CO adsorbed on bare WC(0001), ending in W, coverage 1.14 per nm², intact
functional: r²SCAN+rVV10
surface distortion energy: 0.11 eV
adsorbate deformation energy: 0.98 eV
adsorbate-surface interaction energy relative to the deformed fragments: -3.09 eV
nonlocal correlation contribution to the adsorption energy (dispersion): -0.22 eV
ΔE$_{ZPE}$ on adsorption: 0.05 eV
highest-frequency harmonic mode of the adsorbate: 1360 cm⁻¹

EtOH adsorbed on AlN(10-10), with one NH2 on each top Al and one H on each top N, undissociated, 1.08 molecules/nm²
functional: r²SCAN+rVV10
surface distortion energy: 0.22 eV
adsorbate deformation energy: 0.07 eV
adsorbate-surface interaction energy relative to the deformed fragments: -0.94 eV
nonlocal correlation contribution to the adsorption energy (dispersion): -0.21 eV

SiH3(NMe2) adsorbed on 4H-SiC(000-1), with one H on each top C atom, coverage 1.02 per nm², intact
functional: r²SCAN+rVV10
surface distortion energy: 0.00 eV
adsorbate deformation energy: 0.00 eV
adsorbate-surface interaction energy relative to the deformed fragments: -0.39 eV
nonlocal correlation contribution to the adsorption energy (dispersion): -0.29 eV

TDMAH/NiO(100) (clean surface), undissociated, 0.73 molecules/nm²
functional: r²SCAN+rVV10
remark: no Hubbard U
surface distortion energy: 0.70 eV
adsorbate deformation energy: 1.63 eV
adsorbate-surface interaction energy relative to the deformed fragments: -5.66 eV
nonlocal correlation contribution to the adsorption energy (dispersion): -1.22 eV

CoCp(CO)2 adsorbed on hydroxylated monoclinic HfO2(001), with 7.6 bridging OH per nm², undissociated, 0.95 molecules/nm²
functional: r²SCAN+rVV10
surface distortion energy: 0.16 eV
adsorbate deformation energy: 0.01 eV
adsorbate-surface interaction energy relative to the deformed fragments: -1.02 eV
nonlocal correlation contribution to the adsorption energy (dispersion): -0.46 eV

InMe3 adsorbed on graphite(0001), undissociated, 0.77 molecules/nm²
functional: r²SCAN+rVV10
surface distortion energy: 0.00 eV
adsorbate deformation energy: 0.02 eV
adsorbate-surface interaction energy relative to the deformed fragments: -0.65 eV
nonlocal correlation contribution to the adsorption energy (dispersion): -0.41 eV

W(NtBu)2(NMe2)2 adsorbed on a free monolayer of WS2, undissociated, 0.72 molecules/nm²
functional: r²SCAN+rVV10
surface distortion energy: 0.00 eV
adsorbate deformation energy: 0.01 eV
adsorbate-surface interaction energy relative to the deformed fragments: -0.82 eV
nonlocal correlation contribution to the adsorption energy (dispersion): -0.72 eV

aniline adsorbed on bare Si(111), with adatoms and rest atoms (2×2), undissociated, 0.65 molecules/nm²
functional: r²SCAN+rVV10
surface distortion energy: 0.54 eV
adsorbate deformation energy: 2.02 eV
adsorbate-surface interaction energy relative to the deformed fragments: -3.80 eV
nonlocal correlation contribution to the adsorption energy (dispersion): -0.42 eV

Hf(NMe2)4 adsorbed on GaN(10-10), with one F on each top Ga and one H on each top N, coverage 1.01 per nm², intact
functional: r²SCAN+rVV10
remark: at best metastable, as a reacted form is lower in r2SCAN+rVV10
surface distortion energy: 1.84 eV
adsorbate deformation energy: 1.84 eV
adsorbate-surface interaction energy relative to the deformed fragments: -5.36 eV
nonlocal correlation contribution to the adsorption energy (dispersion): -1.04 eV

PH$_{3}$ on amorphous Si$_{3}$N$_{4}$ (4.3 F and 4.3 NH per nm²), undissociated, 0.86 molecules/nm²
functional: r²SCAN+rVV10
remark: one small patch, and a learned potential made the glass; the surface is metastable, as it has a lower form
surface distortion energy: 0.01 eV
adsorbate deformation energy: 0.00 eV
adsorbate-surface interaction energy relative to the deformed fragments: -0.36 eV
nonlocal correlation contribution to the adsorption energy (dispersion): -0.17 eV
ΔE$_{ZPE}$ on adsorption: 0.04 eV
highest-frequency harmonic mode of the adsorbate: 2421 cm⁻¹

CH$_{4}$ adsorbed on the unterminated zinc blende ZnS(110) surface, undissociated, 0.82 molecules/nm²
functional: r²SCAN+rVV10
surface distortion energy: 0.01 eV
adsorbate deformation energy: 0.01 eV
adsorbate-surface interaction energy relative to the deformed fragments: -0.24 eV
nonlocal correlation contribution to the adsorption energy (dispersion): -0.12 eV
ΔE$_{ZPE}$ on adsorption: 0.02 eV
highest-frequency harmonic mode of the adsorbate: 3146 cm⁻¹

CF/α-cristobalite SiO$_{2}$(101), surface groups: 2.4 OSiMe3 nm⁻² + 2.4 OH nm⁻², undissociated, 0.61 molecules/nm²
functional: r²SCAN+rVV10
remark: distant slab atoms move, so it may depend on the cell's size; one of several forms of this termination; at best metastable, as a reacted form is lower in r2SCAN+rVV10
surface distortion energy: 0.09 eV
adsorbate deformation energy: 0.00 eV
adsorbate-surface interaction energy relative to the deformed fragments: -0.48 eV
nonlocal correlation contribution to the adsorption energy (dispersion): -0.17 eV
ΔE$_{ZPE}$ on adsorption: 0.04 eV
highest-frequency harmonic mode of the adsorbate: 1305 cm⁻¹

C$_{2}$H$_{4}$ on the bare titanium (0001) surface, undissociated, 0.84 molecules/nm²
functional: r²SCAN+rVV10
remark: the slab's magnetism is unchecked; the slab's magnetism is probably much exaggerated; at best metastable, as a reacted form is lower in r2SCAN+rVV10
surface distortion energy: 0.15 eV
adsorbate deformation energy: 2.77 eV
adsorbate-surface interaction energy relative to the deformed fragments: -5.25 eV
nonlocal correlation contribution to the adsorption energy (dispersion): -0.26 eV
ΔE$_{ZPE}$ on adsorption: -0.03 eV
highest-frequency harmonic mode of the adsorbate: 3004 cm⁻¹

O2 adsorbed on bare GaSb(110), coverage 0.63 per nm², intact
functional: r²SCAN+rVV10
remark: a bond of the surface opens
surface distortion energy: 2.20 eV
adsorbate deformation energy: 2.13 eV
adsorbate-surface interaction energy relative to the deformed fragments: -5.78 eV
nonlocal correlation contribution to the adsorption energy (dispersion): -0.13 eV
ΔE$_{ZPE}$ on adsorption: 0.02 eV
highest-frequency harmonic mode of the adsorbate: 684 cm⁻¹

CoCp2 adsorbed on bare bixbyite Y2O3(111), undissociated, 0.52 molecules/nm²
functional: r²SCAN+rVV10
remark: partly dissociated, with a bond stretched by over 18%
surface distortion energy: 0.65 eV
adsorbate deformation energy: 3.40 eV
adsorbate-surface interaction energy relative to the deformed fragments: -5.35 eV
nonlocal correlation contribution to the adsorption energy (dispersion): -0.60 eV

CH$_{4}$ on unpassivated TaC(100), undissociated, 0.78 molecules/nm²
functional: r²SCAN+rVV10
surface distortion energy: 0.01 eV
adsorbate deformation energy: 0.01 eV
adsorbate-surface interaction energy relative to the deformed fragments: -0.24 eV
nonlocal correlation contribution to the adsorption energy (dispersion): -0.14 eV
ΔE$_{ZPE}$ on adsorption: 0.02 eV
highest-frequency harmonic mode of the adsorbate: 3149 cm⁻¹

NO on the bare copper (100) surface, undissociated, 0.99 molecules/nm²
functional: r²SCAN+rVV10
surface distortion energy: 0.07 eV
adsorbate deformation energy: 0.29 eV
adsorbate-surface interaction energy relative to the deformed fragments: -1.88 eV
nonlocal correlation contribution to the adsorption energy (dispersion): -0.16 eV
ΔE$_{ZPE}$ on adsorption: 0.04 eV
highest-frequency harmonic mode of the adsorbate: 1350 cm⁻¹

ZrCp(NMe2)3 adsorbed on hydroxylated rutile SnO2(110), with 4.7 terminal OH and 4.7 bridging OH per nm², undissociated, 0.78 molecules/nm²
functional: r²SCAN+rVV10
remark: the gap nearly closes, so it's sensitive to the cell and method; at best metastable, as a reacted form is lower in r2SCAN+rVV10
surface distortion energy: 0.13 eV
adsorbate deformation energy: 0.09 eV
adsorbate-surface interaction energy relative to the deformed fragments: -1.17 eV
nonlocal correlation contribution to the adsorption energy (dispersion): -0.68 eV

Ru(EtCp)2 adsorbed on fluorinated rutile TiO2(110), with 5.2 terminal F and 5.2 bridging F per nm², coverage 0.87 per nm², intact
functional: r²SCAN+rVV10
remark: the gap nearly closes, so it's sensitive to the cell and method; the surface is metastable, as it has a lower form
surface distortion energy: 0.33 eV
adsorbate deformation energy: 0.17 eV
adsorbate-surface interaction energy relative to the deformed fragments: -1.87 eV
nonlocal correlation contribution to the adsorption energy (dispersion): -0.64 eV

Ta(NtBu)(NEt2)3 adsorbed on bare β-Ga2O3(010), coverage 0.49 per nm², intact
functional: r²SCAN+rVV10
remark: the surface is metastable, as it has a lower form
surface distortion energy: 1.24 eV
adsorbate deformation energy: 2.22 eV
adsorbate-surface interaction energy relative to the deformed fragments: -7.54 eV
nonlocal correlation contribution to the adsorption energy (dispersion): -1.36 eV

clean monoclinic ZrO$_{2}$(001) substrate after CH$_{4}$ adsorption, undissociated, 0.93 molecules/nm²
functional: r²SCAN+rVV10
remark: the surface is metastable, as it has a lower form
surface distortion energy: 0.03 eV
adsorbate deformation energy: 0.02 eV
adsorbate-surface interaction energy relative to the deformed fragments: -0.32 eV
nonlocal correlation contribution to the adsorption energy (dispersion): -0.14 eV
ΔE$_{ZPE}$ on adsorption: 0.04 eV
highest-frequency harmonic mode of the adsorbate: 3157 cm⁻¹

iPrOH adsorbed on bare In0.5Ga0.5As(110), coverage 0.69 per nm², intact
functional: r²SCAN+rVV10
remark: the alloy is an ordered stand-in
surface distortion energy: 0.14 eV
adsorbate deformation energy: 0.06 eV
adsorbate-surface interaction energy relative to the deformed fragments: -1.34 eV
nonlocal correlation contribution to the adsorption energy (dispersion): -0.26 eV

WCl5 adsorbed on Ge(100)-(2×1), with one OH and one H on each dimer, and every OH on the same side of the row, coverage 0.78 per nm², intact
functional: r²SCAN+rVV10
remark: a bond of the surface opens
surface distortion energy: 2.69 eV
adsorbate deformation energy: 1.59 eV
adsorbate-surface interaction energy relative to the deformed fragments: -6.51 eV
nonlocal correlation contribution to the adsorption energy (dispersion): -0.56 eV
ΔE$_{ZPE}$ on adsorption: 0.02 eV
highest-frequency harmonic mode of the adsorbate: 386 cm⁻¹

ZrCl$_{4}$ adsorbate on the clean (110) face of rutile-structured GeO$_{2}$, undissociated, 0.93 molecules/nm²
functional: r²SCAN+rVV10
surface distortion energy: 2.04 eV
adsorbate deformation energy: 3.02 eV
adsorbate-surface interaction energy relative to the deformed fragments: -7.44 eV
nonlocal correlation contribution to the adsorption energy (dispersion): -0.67 eV
ΔE$_{ZPE}$ on adsorption: 0.05 eV
highest-frequency harmonic mode of the adsorbate: 397 cm⁻¹